Relaxed structures from a DFT study of these cases:
- a 2-atom In cluster on bare RuO2(110)
- a single In adatom on bare RuO2(110)
- a 3-atom In cluster on bare RuO2(110)
- a 4-atom In cluster on bare RuO2(110)
- a 5-atom In cluster on bare RuO2(110)
- a 6-atom In cluster on bare RuO2(110)

They can include metastable forms and reference structures, such as a clean host or a free molecule. Learned potentials proposed many of the starting structures, and made any amorphous part.

A slab (In2O72Ru36, net moment 9.3 μB), relaxed in r2SCAN+rVV10 with the first 36 atoms held:
110
Lattice="11.253 0 0 -4.1649 10.4539 0 0 0 27.3" pbc="T T F"
O 0 0 2
O 8.684 1.742 2
O 6.114 3.484 2
O 3.544 5.227 2
O 0.975 6.969 2
O -1.595 8.711 2
O 2.367 0.725 3.229
Ru 4.342 0.871 3.229
Ru 9.968 0.871 3.229
O 6.316 1.017 3.229
O -0.202 2.467 3.229
Ru 1.772 2.613 3.229
Ru 7.399 2.613 3.229
O 3.747 2.759 3.229
O 8.481 4.21 3.229
Ru -0.797 4.356 3.229
Ru 4.829 4.356 3.229
O 1.177 4.502 3.229
O 5.912 5.952 3.229
Ru 2.259 6.098 3.229
Ru 7.886 6.098 3.229
O -1.393 6.244 3.229
O 3.342 7.694 3.229
Ru -0.31 7.84 3.229
Ru 5.316 7.84 3.229
O 7.291 7.986 3.229
O 0.772 9.437 3.229
Ru -2.88 9.582 3.229
Ru 2.747 9.582 3.229
O 4.721 9.728 3.229
O 0 0 4.457
O 8.684 1.742 4.457
O 6.114 3.484 4.457
O 3.544 5.227 4.457
O 0.975 6.969 4.457
O -1.595 8.711 4.457
O 4.338 0.872 5.102
O 1.769 2.611 5.104
O -0.794 4.358 5.104
O 7.89 6.097 5.103
O 5.318 7.84 5.101
O 2.745 9.582 5.101
Ru 5.623 0 6.325
Ru 3.05 1.742 6.33
Ru 0.488 3.484 6.338
Ru -2.075 5.227 6.33
Ru 6.605 6.969 6.325
Ru 4.031 8.711 6.326
Ru -0.001 0.001 6.419
O 1.973 0.143 6.382
O 6.705 1.597 6.377
Ru 8.679 1.744 6.416
O -0.601 1.89 6.387
O 4.138 3.336 6.381
Ru 6.114 3.484 6.418
O 8.09 3.632 6.381
O 1.576 5.079 6.386
Ru 3.549 5.224 6.416
O 5.522 5.372 6.377
O -0.998 6.825 6.382
Ru 0.976 6.968 6.418
O 2.952 7.113 6.383
O 7.685 8.566 6.382
Ru -1.595 8.711 6.416
O 0.378 8.857 6.382
O 5.111 10.31 6.383
O 4.339 0.87 7.566
O 1.757 2.602 7.565
O -0.782 4.367 7.565
O 7.889 6.099 7.567
O 5.316 7.837 7.561
O 2.747 9.585 7.561
O 8.654 1.758 8.349
O 6.114 3.484 8.345
O 3.574 5.21 8.348
O 0.973 6.978 8.335
O 7.089 10.445 8.335
O -1.595 8.711 8.36
Ru 4.35 0.861 9.421
Ru 1.803 2.624 9.447
Ru -0.829 4.345 9.447
Ru 7.878 6.107 9.421
Ru 5.316 7.838 9.415
Ru 2.747 9.585 9.415
O 2.38 0.73 9.606
Ru 9.936 0.862 9.591
O 6.302 0.994 9.631
O -0.204 2.471 9.601
O 3.751 2.731 9.631
O 8.477 4.238 9.631
O 1.179 4.498 9.602
O 5.926 5.975 9.631
Ru 2.292 6.107 9.59
O -1.406 6.238 9.607
O 3.353 7.71 9.58
Ru -0.301 7.845 9.632
O 7.274 7.98 9.602
O 0.79 9.442 9.602
Ru -2.889 9.576 9.631
O 4.71 9.713 9.58
Ru 7.383 2.621 9.689
Ru 4.844 4.347 9.689
O -1.595 8.711 10.74
O 8.662 1.768 10.782
O 6.114 3.484 10.832
O 3.565 5.2 10.782
O 11.243 0 10.897
O 0.986 6.969 10.897
In 0.778 1.631 11.978
In 0.215 5.327 11.978

A slab (In3O72Ru36, net moment 2.2 μB), relaxed in PBEsol with the first 36 atoms held:
111
Lattice="11.253 0 0 -4.1649 10.4539 0 0 0 27.3" pbc="T T F"
O 0 0 2
O 8.684 1.742 2
O 6.114 3.484 2
O 3.544 5.227 2
O 0.975 6.969 2
O -1.595 8.711 2
O 2.367 0.725 3.229
Ru 4.342 0.871 3.229
Ru 9.968 0.871 3.229
O 6.316 1.017 3.229
O -0.202 2.467 3.229
Ru 1.772 2.613 3.229
Ru 7.399 2.613 3.229
O 3.747 2.759 3.229
O 8.481 4.21 3.229
Ru -0.797 4.356 3.229
Ru 4.829 4.356 3.229
O 1.177 4.502 3.229
O 5.912 5.952 3.229
Ru 2.259 6.098 3.229
Ru 7.886 6.098 3.229
O -1.393 6.244 3.229
O 3.342 7.694 3.229
Ru -0.31 7.84 3.229
Ru 5.316 7.84 3.229
O 7.291 7.986 3.229
O 0.772 9.437 3.229
Ru -2.88 9.582 3.229
Ru 2.747 9.582 3.229
O 4.721 9.728 3.229
O 0 0 4.457
O 8.684 1.742 4.457
O 6.114 3.484 4.457
O 3.544 5.227 4.457
O 0.975 6.969 4.457
O -1.595 8.711 4.457
O 4.345 0.869 5.109
O 1.77 2.616 5.109
O -0.798 4.357 5.111
O 7.888 6.096 5.111
O 5.315 7.842 5.111
O 2.748 9.582 5.111
Ru 3.057 1.742 6.316
Ru 0.484 3.486 6.317
Ru -2.083 5.227 6.324
Ru 6.601 6.969 6.321
Ru 4.032 8.711 6.324
Ru 1.465 10.451 6.317
Ru 11.249 0.002 6.388
O 1.968 0.136 6.37
O 6.718 1.601 6.372
Ru 8.684 1.742 6.409
O -0.604 1.883 6.372
O 4.146 3.348 6.371
Ru 6.118 3.482 6.388
O 8.084 3.621 6.378
O 1.571 5.091 6.372
Ru 3.541 5.23 6.388
O 5.513 5.364 6.375
O -0.993 6.831 6.377
Ru 0.975 6.969 6.409
O 2.942 7.107 6.378
O 7.69 8.574 6.375
Ru -1.592 8.709 6.388
O 0.378 8.847 6.371
O 5.118 10.317 6.378
O 4.341 0.872 7.53
O 1.773 2.613 7.53
O -0.796 4.355 7.546
O 7.883 6.1 7.535
O 5.319 7.839 7.535
O 2.746 9.584 7.546
O 11.223 0.019 8.306
O 6.144 3.464 8.306
O 3.514 5.247 8.306
O -1.566 8.691 8.306
O 8.684 1.742 8.362
O 0.975 6.969 8.362
Ru 4.347 0.867 9.399
Ru 1.767 2.617 9.399
Ru -0.777 4.342 9.418
Ru 7.911 6.081 9.415
Ru 5.292 7.857 9.415
Ru 2.727 9.596 9.418
O 2.387 0.754 9.497
O 3.727 2.731 9.498
Ru 4.799 4.312 9.497
O 5.916 5.958 9.525
O 7.286 7.98 9.525
Ru -2.85 9.627 9.497
Ru 9.969 0.852 9.625
O 6.293 1.015 9.595
O -0.179 2.47 9.595
Ru 7.398 2.632 9.624
O 8.511 4.232 9.58
O 1.184 4.479 9.595
Ru 2.277 6.104 9.625
O -1.402 6.208 9.58
O 3.352 7.73 9.579
Ru -0.328 7.834 9.624
O 0.766 9.459 9.595
O 4.691 9.706 9.579
O 8.684 1.742 10.673
O 0.974 6.969 10.673
O 6.094 3.576 10.837
O 3.636 5.242 10.837
O -1.688 8.696 10.836
O 7.108 10.362 10.837
In 5.563 5.436 11.933
In 7.638 8.499 11.931
In 6.601 6.969 14.287

A slab (In3O72Ru36, net moment 2.9 μB), relaxed in PBEsol with the first 36 atoms held:
111
Lattice="11.253 0 0 -4.1649 10.4539 0 0 0 27.3" pbc="T T F"
O 0 0 2
O 8.684 1.742 2
O 6.114 3.484 2
O 3.544 5.227 2
O 0.975 6.969 2
O -1.595 8.711 2
O 2.367 0.725 3.229
Ru 4.342 0.871 3.229
Ru 9.968 0.871 3.229
O 6.316 1.017 3.229
O -0.202 2.467 3.229
Ru 1.772 2.613 3.229
Ru 7.399 2.613 3.229
O 3.747 2.759 3.229
O 8.481 4.21 3.229
Ru -0.797 4.356 3.229
Ru 4.829 4.356 3.229
O 1.177 4.502 3.229
O 5.912 5.952 3.229
Ru 2.259 6.098 3.229
Ru 7.886 6.098 3.229
O -1.393 6.244 3.229
O 3.342 7.694 3.229
Ru -0.31 7.84 3.229
Ru 5.316 7.84 3.229
O 7.291 7.986 3.229
O 0.772 9.437 3.229
Ru -2.88 9.582 3.229
Ru 2.747 9.582 3.229
O 4.721 9.728 3.229
O 0 0 4.457
O 8.684 1.742 4.457
O 6.114 3.484 4.457
O 3.544 5.227 4.457
O 0.975 6.969 4.457
O -1.595 8.711 4.457
O 4.347 0.871 5.112
O 1.772 2.611 5.108
O -0.801 4.345 5.108
O 7.877 6.088 5.106
O 5.303 7.833 5.109
O 2.745 9.583 5.113
Ru 5.63 0.003 6.334
Ru 3.064 1.745 6.318
Ru 0.485 3.477 6.316
Ru 9.166 5.22 6.311
Ru 6.591 6.961 6.311
O 7.681 8.564 6.347
Ru 4.027 8.714 6.324
O 1.973 0.139 6.363
O 6.718 1.603 6.374
Ru 8.685 1.735 6.405
O -0.598 1.866 6.39
O 4.142 3.35 6.375
Ru 6.111 3.48 6.401
O 8.081 3.613 6.381
O 1.565 5.09 6.371
Ru 3.532 5.229 6.403
O 5.502 5.359 6.385
O -1.004 6.827 6.359
Ru 0.961 6.971 6.405
O 2.928 7.11 6.389
Ru -1.603 8.713 6.373
O 0.372 8.853 6.383
O 5.125 10.311 6.379
Ru -4.158 10.442 6.403
O 4.355 0.891 7.538
O 1.766 2.6 7.53
O -0.809 4.344 7.527
O 7.875 6.082 7.523
O 5.31 7.827 7.53
O 2.754 9.596 7.543
O 8.685 1.698 8.336
O 6.087 3.459 8.324
O 3.495 5.218 8.336
O 0.946 6.938 8.336
O -1.634 8.697 8.27
O -4.139 10.392 8.338
Ru 1.736 2.579 9.4
Ru -0.834 4.312 9.395
Ru 7.858 6.041 9.387
Ru 5.31 7.783 9.4
Ru 4.294 0.813 9.452
O 6.29 0.966 9.549
O -0.215 2.445 9.526
O 3.688 2.72 9.55
O 8.46 4.167 9.527
O 5.899 5.918 9.527
O -1.448 6.174 9.522
Ru -0.417 7.804 9.549
Ru 2.71 9.508 9.463
O 2.358 0.708 9.577
Ru 9.991 0.806 9.564
Ru 7.375 2.574 9.568
Ru 4.786 4.332 9.573
O 1.119 4.442 9.56
Ru 2.211 6.073 9.605
O 3.343 7.667 9.565
O 7.271 7.898 9.577
O 0.735 9.401 9.568
Ru -2.834 9.493 9.642
O 4.711 9.647 9.556
O 7.109 10.392 10.642
O 3.505 5.196 10.669
O 8.69 1.669 10.806
O 6.05 3.451 10.83
O 0.896 6.978 10.762
O -1.585 8.661 10.938
In 7.641 0.201 11.921
In 5.086 1.915 11.927
In 0.318 8.694 12.265

A slab (In3O72Ru36, net moment 2.8 μB), relaxed in PBEsol with the first 36 atoms held:
111
Lattice="11.253 0 0 -4.1649 10.4539 0 0 0 27.3" pbc="T T F"
O 0 0 2
O 8.684 1.742 2
O 6.114 3.484 2
O 3.544 5.227 2
O 0.975 6.969 2
O -1.595 8.711 2
O 2.367 0.725 3.229
Ru 4.342 0.871 3.229
Ru 9.968 0.871 3.229
O 6.316 1.017 3.229
O -0.202 2.467 3.229
Ru 1.772 2.613 3.229
Ru 7.399 2.613 3.229
O 3.747 2.759 3.229
O 8.481 4.21 3.229
Ru -0.797 4.356 3.229
Ru 4.829 4.356 3.229
O 1.177 4.502 3.229
O 5.912 5.952 3.229
Ru 2.259 6.098 3.229
Ru 7.886 6.098 3.229
O -1.393 6.244 3.229
O 3.342 7.694 3.229
Ru -0.31 7.84 3.229
Ru 5.316 7.84 3.229
O 7.291 7.986 3.229
O 0.772 9.437 3.229
Ru -2.88 9.582 3.229
Ru 2.747 9.582 3.229
O 4.721 9.728 3.229
O 0 0 4.457
O 8.684 1.742 4.457
O 6.114 3.484 4.457
O 3.544 5.227 4.457
O 0.975 6.969 4.457
O -1.595 8.711 4.457
O 4.336 0.86 5.106
O 1.767 2.606 5.106
O -0.805 4.346 5.106
O 7.88 6.098 5.11
O 5.316 7.84 5.111
O 2.749 9.577 5.11
Ru 3.051 1.734 6.311
Ru 0.482 3.476 6.311
Ru 9.164 5.227 6.314
Ru 6.602 6.973 6.33
Ru 4.036 8.713 6.331
Ru 1.465 10.447 6.314
O 1.965 0.128 6.38
O 6.708 1.603 6.364
Ru 8.674 1.74 6.392
O -0.608 1.873 6.381
O 4.14 3.341 6.365
Ru 6.105 3.484 6.403
O 8.072 3.621 6.38
O 1.572 5.082 6.365
Ru 3.541 5.222 6.397
O 5.51 5.365 6.387
O -0.993 6.824 6.364
Ru 0.977 6.96 6.403
O 2.945 7.104 6.388
O 7.689 8.573 6.37
Ru -1.594 8.702 6.392
O 0.377 8.839 6.38
O 5.119 10.316 6.371
Ru 7.085 10.449 6.408
O 4.328 0.854 7.52
O 1.756 2.59 7.527
O -0.808 4.337 7.52
O 7.884 6.098 7.53
O 5.327 7.856 7.543
O 2.747 9.58 7.53
O 8.635 1.716 8.308
O 6.063 3.471 8.331
O 3.522 5.193 8.318
O 0.981 6.917 8.332
O -1.601 8.657 8.308
O 7.064 10.418 8.349
Ru 4.287 0.823 9.384
Ru 1.728 2.549 9.396
Ru -0.822 4.286 9.384
Ru 7.845 5.996 9.447
Ru 2.667 9.506 9.447
O 2.332 0.673 9.532
O 6.24 0.956 9.532
O -0.237 2.416 9.532
O 8.473 4.149 9.545
O -1.421 6.15 9.532
Ru 5.261 7.759 9.464
O 7.262 7.904 9.528
O 0.719 9.407 9.546
O 4.656 9.671 9.528
Ru 9.906 0.831 9.557
Ru 7.348 2.565 9.574
O 3.675 2.678 9.553
Ru 4.761 4.307 9.625
O 1.128 4.405 9.553
O 5.887 5.918 9.609
Ru 2.239 6.017 9.625
O 3.32 7.659 9.609
Ru -0.336 7.775 9.574
Ru -2.894 9.51 9.557
O 6.058 3.42 10.654
O 0.936 6.893 10.654
O 8.59 1.667 10.849
O 3.494 5.153 10.775
O -1.63 8.596 10.849
O 7.015 10.346 10.753
In 7.694 0.053 11.897
In -2.798 7.166 11.897
In 6.026 8.886 11.984

A slab (In3O72Ru36, net moment 3.6 μB), relaxed in PBEsol with the first 36 atoms held:
111
Lattice="11.253 0 0 -4.1649 10.4539 0 0 0 27.3" pbc="T T F"
O 0 0 2
O 8.684 1.742 2
O 6.114 3.484 2
O 3.544 5.227 2
O 0.975 6.969 2
O -1.595 8.711 2
O 2.367 0.725 3.229
Ru 4.342 0.871 3.229
Ru 9.968 0.871 3.229
O 6.316 1.017 3.229
O -0.202 2.467 3.229
Ru 1.772 2.613 3.229
Ru 7.399 2.613 3.229
O 3.747 2.759 3.229
O 8.481 4.21 3.229
Ru -0.797 4.356 3.229
Ru 4.829 4.356 3.229
O 1.177 4.502 3.229
O 5.912 5.952 3.229
Ru 2.259 6.098 3.229
Ru 7.886 6.098 3.229
O -1.393 6.244 3.229
O 3.342 7.694 3.229
Ru -0.31 7.84 3.229
Ru 5.316 7.84 3.229
O 7.291 7.986 3.229
O 0.772 9.437 3.229
Ru -2.88 9.582 3.229
Ru 2.747 9.582 3.229
O 4.721 9.728 3.229
O 0 0 4.457
O 8.684 1.742 4.457
O 6.114 3.484 4.457
O 3.544 5.227 4.457
O 0.975 6.969 4.457
O -1.595 8.711 4.457
O 4.345 0.869 5.109
O 1.769 2.615 5.109
O -0.799 4.357 5.11
O 7.888 6.097 5.111
O 5.315 7.841 5.111
O 2.748 9.581 5.11
Ru 3.057 1.742 6.314
Ru 0.484 3.487 6.316
Ru -2.083 5.227 6.323
Ru 6.601 6.969 6.321
Ru 4.032 8.711 6.323
Ru 1.465 10.451 6.316
Ru 11.25 0.001 6.391
O 1.969 0.137 6.37
O 6.718 1.602 6.374
Ru 8.684 1.742 6.414
O -0.604 1.883 6.374
O 4.145 3.347 6.37
Ru 6.117 3.483 6.391
O 8.083 3.621 6.379
O 1.572 5.091 6.374
Ru 3.542 5.229 6.391
O 5.513 5.365 6.373
O -0.993 6.832 6.379
Ru 0.975 6.969 6.414
O 2.942 7.107 6.378
O 7.689 8.573 6.373
Ru -1.592 8.709 6.391
O 0.378 8.847 6.374
O 5.119 10.317 6.378
O 4.341 0.871 7.527
O 1.773 2.613 7.527
O -0.796 4.354 7.543
O 7.883 6.1 7.536
O 5.319 7.838 7.536
O 2.745 9.584 7.543
O 11.222 0.021 8.306
O 6.145 3.463 8.306
O 3.513 5.247 8.306
O -1.564 8.691 8.306
O 8.684 1.742 8.365
O 0.975 6.969 8.365
Ru 4.346 0.869 9.397
Ru 1.769 2.616 9.397
Ru -0.777 4.342 9.416
Ru 7.911 6.081 9.415
Ru 5.291 7.857 9.415
Ru 2.727 9.596 9.416
O 2.387 0.753 9.491
O 3.727 2.731 9.491
Ru 4.797 4.309 9.497
O 5.914 5.955 9.524
O 7.289 7.982 9.524
Ru -2.848 9.63 9.497
Ru 9.971 0.85 9.626
O 6.292 1.013 9.589
O -0.178 2.471 9.589
Ru 7.396 2.634 9.625
O 8.514 4.231 9.569
O 1.182 4.478 9.588
Ru 2.28 6.103 9.626
O -1.401 6.206 9.569
O 3.35 7.732 9.569
Ru -0.331 7.835 9.625
O 0.767 9.46 9.588
O 4.689 9.707 9.568
O 8.684 1.742 10.665
O 0.975 6.969 10.665
O 6.095 3.576 10.839
O 3.637 5.243 10.839
O -1.688 8.695 10.839
O 7.108 10.361 10.84
In 5.568 5.445 11.922
In 7.633 8.492 11.921
In 6.601 6.969 14.282

A slab (In3O72Ru36, net moment 8.7 μB), relaxed in r2SCAN+rVV10 with the first 36 atoms held:
111
Lattice="11.253 0 0 -4.1649 10.4539 0 0 0 27.3" pbc="T T F"
O 0 0 2
O 8.684 1.742 2
O 6.114 3.484 2
O 3.544 5.227 2
O 0.975 6.969 2
O -1.595 8.711 2
O 2.367 0.725 3.229
Ru 4.342 0.871 3.229
Ru 9.968 0.871 3.229
O 6.316 1.017 3.229
O -0.202 2.467 3.229
Ru 1.772 2.613 3.229
Ru 7.399 2.613 3.229
O 3.747 2.759 3.229
O 8.481 4.21 3.229
Ru -0.797 4.356 3.229
Ru 4.829 4.356 3.229
O 1.177 4.502 3.229
O 5.912 5.952 3.229
Ru 2.259 6.098 3.229
Ru 7.886 6.098 3.229
O -1.393 6.244 3.229
O 3.342 7.694 3.229
Ru -0.31 7.84 3.229
Ru 5.316 7.84 3.229
O 7.291 7.986 3.229
O 0.772 9.437 3.229
Ru -2.88 9.582 3.229
Ru 2.747 9.582 3.229
O 4.721 9.728 3.229
O 0 0 4.457
O 8.684 1.742 4.457
O 6.114 3.484 4.457
O 3.544 5.227 4.457
O 0.975 6.969 4.457
O -1.595 8.711 4.457
O 4.346 0.87 5.106
O 1.772 2.606 5.103
O -0.8 4.347 5.101
O 7.878 6.091 5.101
O 5.309 7.836 5.102
O 2.744 9.585 5.106
Ru 5.627 0 6.342
Ru 3.065 1.743 6.333
Ru 0.485 3.474 6.326
Ru 9.168 5.222 6.323
Ru 6.592 6.962 6.325
Ru 4.029 8.718 6.333
O 1.98 0.144 6.378
O 6.709 1.595 6.381
Ru 8.682 1.737 6.422
O -0.594 1.877 6.396
O 4.135 3.343 6.389
Ru 6.111 3.48 6.422
O 8.086 3.626 6.386
O 1.562 5.075 6.367
Ru 3.533 5.229 6.421
O 5.509 5.369 6.396
O -1.004 6.819 6.376
Ru 0.972 6.964 6.411
O 2.944 7.119 6.381
O 7.68 8.556 6.364
Ru -1.6 8.708 6.41
O 0.377 8.855 6.396
O 5.12 10.305 6.388
Ru -4.158 10.444 6.42
O 4.35 0.884 7.57
O 1.772 2.606 7.566
O -0.802 4.347 7.558
O 7.879 6.09 7.558
O 5.309 7.837 7.566
O 2.756 9.595 7.57
O 8.677 1.726 8.349
O 6.103 3.471 8.348
O 0.978 6.933 8.33
O -1.636 8.705 8.33
O 3.489 5.236 8.36
O -4.134 10.403 8.358
Ru 1.747 2.596 9.422
Ru -0.816 4.327 9.411
Ru 7.865 6.07 9.411
Ru 5.307 7.81 9.422
Ru 4.306 0.825 9.454
Ru 2.713 9.534 9.454
O 2.361 0.72 9.639
Ru 9.993 0.845 9.594
O 6.295 0.987 9.622
O -0.212 2.45 9.572
Ru 7.394 2.606 9.599
O 3.716 2.742 9.604
O 8.47 4.194 9.589
Ru 4.797 4.367 9.597
O 1.132 4.465 9.64
O 5.899 5.936 9.573
O -1.425 6.2 9.566
O 3.336 7.688 9.634
Ru -0.346 7.794 9.554
O 7.27 7.93 9.646
O 0.745 9.402 9.591
O 4.716 9.693 9.602
Ru 2.218 6.089 9.696
Ru -2.877 9.543 9.704
O 3.491 5.222 10.776
O 7.104 10.4 10.788
O 8.694 1.715 10.878
O 6.088 3.484 10.881
O 0.927 6.957 10.891
O -1.596 8.668 10.892
In 7.87 0.129 11.972
In 4.962 2.099 11.977
In 0.104 8.437 12.431

A slab (In3O72Ru36, net moment 5.5 μB), relaxed in RPBE with the first 36 atoms held:
111
Lattice="11.253 0 0 -4.1649 10.4539 0 0 0 27.3" pbc="T T F"
O 0 0 2
O 8.684 1.742 2
O 6.114 3.484 2
O 3.544 5.227 2
O 0.975 6.969 2
O -1.595 8.711 2
O 2.367 0.725 3.229
Ru 4.342 0.871 3.229
Ru 9.968 0.871 3.229
O 6.316 1.017 3.229
O -0.202 2.467 3.229
Ru 1.772 2.613 3.229
Ru 7.399 2.613 3.229
O 3.747 2.759 3.229
O 8.481 4.21 3.229
Ru -0.797 4.356 3.229
Ru 4.829 4.356 3.229
O 1.177 4.502 3.229
O 5.912 5.952 3.229
Ru 2.259 6.098 3.229
Ru 7.886 6.098 3.229
O -1.393 6.244 3.229
O 3.342 7.694 3.229
Ru -0.31 7.84 3.229
Ru 5.316 7.84 3.229
O 7.291 7.986 3.229
O 0.772 9.437 3.229
Ru -2.88 9.582 3.229
Ru 2.747 9.582 3.229
O 4.721 9.728 3.229
O 0 0 4.457
O 8.684 1.742 4.457
O 6.114 3.484 4.457
O 3.544 5.227 4.457
O 0.975 6.969 4.457
O -1.595 8.711 4.457
O 4.343 0.868 5.142
O 1.768 2.615 5.146
O -0.795 4.347 5.147
O 7.88 6.091 5.142
O 5.303 7.837 5.146
O 2.75 9.577 5.149
O 1.968 0.144 6.427
O 6.714 1.593 6.431
Ru 3.057 1.744 6.385
O 4.138 3.343 6.437
Ru 0.485 3.479 6.4
Ru 6.114 3.478 6.442
O 8.088 3.62 6.439
Ru 9.171 5.222 6.385
O 5.507 5.364 6.445
O -1 6.823 6.434
Ru 6.591 6.964 6.384
O 7.676 8.565 6.417
Ru -1.605 8.712 6.438
Ru 4.028 8.712 6.405
O 0.375 8.85 6.447
Ru 1.465 10.447 6.391
Ru 8.679 1.739 6.498
O -0.603 1.873 6.475
O 1.569 5.087 6.462
Ru 3.538 5.224 6.493
Ru 0.966 6.968 6.497
O 2.935 7.107 6.474
O 5.12 10.314 6.467
Ru -4.161 10.446 6.486
O 4.344 0.87 7.641
O 7.881 6.091 7.637
O 1.774 2.606 7.658
O -0.802 4.353 7.656
O 5.316 7.835 7.657
O 2.75 9.594 7.666
O 6.11 3.458 8.388
O -1.625 8.704 8.377
O 8.659 1.728 8.493
O 3.53 5.206 8.485
O 0.953 6.954 8.49
O -4.142 10.412 8.472
Ru 4.326 0.85 9.529
Ru 7.875 6.069 9.526
Ru 1.765 2.586 9.562
Ru -0.813 4.338 9.559
Ru 5.314 7.807 9.558
Ru 2.716 9.551 9.597
O 2.389 0.711 9.742
Ru 9.995 0.837 9.738
O -0.199 2.467 9.705
O 3.731 2.718 9.725
O 8.472 4.205 9.724
Ru 4.869 4.294 9.735
O 1.154 4.463 9.738
O 5.916 5.933 9.691
O -1.427 6.211 9.717
O 3.341 7.685 9.731
Ru -0.411 7.873 9.743
O 0.753 9.437 9.716
O 6.279 0.994 9.769
Ru 7.32 2.644 9.783
Ru 2.238 6.081 9.771
O 7.283 7.922 9.759
Ru -2.803 9.496 9.824
O 4.705 9.681 9.754
O -4.127 10.404 10.86
O 8.657 1.741 11.015
O 3.599 5.172 10.995
O 0.885 7.003 10.982
O 6.053 3.502 11.172
O -1.573 8.66 11.211
In 7.922 0.286 12.429
In 4.809 4.513 12.868
In -0.216 7.763 12.896

A slab (In3O72Ru36, net moment 8.4 μB), relaxed in r2SCAN+rVV10 with the first 36 atoms held:
111
Lattice="11.253 0 0 -4.1649 10.4539 0 0 0 27.3" pbc="T T F"
O 0 0 2
O 8.684 1.742 2
O 6.114 3.484 2
O 3.544 5.227 2
O 0.975 6.969 2
O -1.595 8.711 2
O 2.367 0.725 3.229
Ru 4.342 0.871 3.229
Ru 9.968 0.871 3.229
O 6.316 1.017 3.229
O -0.202 2.467 3.229
Ru 1.772 2.613 3.229
Ru 7.399 2.613 3.229
O 3.747 2.759 3.229
O 8.481 4.21 3.229
Ru -0.797 4.356 3.229
Ru 4.829 4.356 3.229
O 1.177 4.502 3.229
O 5.912 5.952 3.229
Ru 2.259 6.098 3.229
Ru 7.886 6.098 3.229
O -1.393 6.244 3.229
O 3.342 7.694 3.229
Ru -0.31 7.84 3.229
Ru 5.316 7.84 3.229
O 7.291 7.986 3.229
O 0.772 9.437 3.229
Ru -2.88 9.582 3.229
Ru 2.747 9.582 3.229
O 4.721 9.728 3.229
O 0 0 4.457
O 8.684 1.742 4.457
O 6.114 3.484 4.457
O 3.544 5.227 4.457
O 0.975 6.969 4.457
O -1.595 8.711 4.457
O 4.345 0.869 5.101
O 1.769 2.616 5.101
O -0.799 4.357 5.103
O 7.888 6.097 5.103
O 5.314 7.842 5.103
O 2.749 9.581 5.103
Ru 3.057 1.742 6.325
Ru 0.484 3.486 6.328
Ru -2.083 5.227 6.335
Ru 6.601 6.969 6.331
Ru 4.032 8.711 6.335
Ru 1.465 10.452 6.328
Ru 11.25 0.002 6.409
O 1.975 0.146 6.377
O 6.713 1.593 6.383
Ru 8.684 1.742 6.435
O -0.599 1.891 6.383
O 4.14 3.338 6.377
Ru 6.118 3.482 6.409
O 8.09 3.63 6.388
O 1.566 5.083 6.383
Ru 3.541 5.23 6.409
O 5.519 5.372 6.379
O -0.998 6.822 6.388
Ru 0.975 6.969 6.435
O 2.948 7.116 6.388
O 7.684 8.566 6.379
Ru -1.591 8.709 6.409
O 0.384 8.855 6.383
O 5.112 10.309 6.388
O 4.343 0.871 7.56
O 1.772 2.614 7.56
O -0.795 4.354 7.578
O 7.881 6.101 7.569
O 5.322 7.837 7.569
O 2.745 9.584 7.578
O 11.236 0.016 8.324
O 6.132 3.469 8.324
O 3.523 5.237 8.324
O -1.574 8.701 8.324
O 8.684 1.742 8.399
O 0.975 6.969 8.399
Ru 4.352 0.864 9.413
Ru 1.763 2.62 9.413
Ru -0.78 4.344 9.436
Ru 7.912 6.081 9.428
Ru 5.291 7.858 9.428
Ru 2.73 9.594 9.436
Ru 4.796 4.307 9.526
Ru -2.847 9.631 9.526
O 2.385 0.751 9.55
O 6.298 1.022 9.644
O -0.184 2.463 9.644
O 3.729 2.734 9.55
O 8.5 4.221 9.626
O 1.188 4.486 9.644
O 5.913 5.955 9.62
O -1.396 6.222 9.626
O 3.345 7.716 9.626
O 7.289 7.983 9.62
O 0.761 9.452 9.644
O 4.702 9.717 9.626
Ru 9.97 0.858 9.675
Ru 7.397 2.627 9.675
Ru 2.273 6.101 9.675
Ru -0.324 7.837 9.675
O 8.684 1.742 10.773
O 0.975 6.969 10.773
O 6.076 3.572 10.902
O 3.64 5.224 10.902
O -1.691 8.714 10.902
O -4.126 10.366 10.902
In 5.527 5.384 12.004
In 7.675 8.553 12.003
In 6.601 6.969 14.348
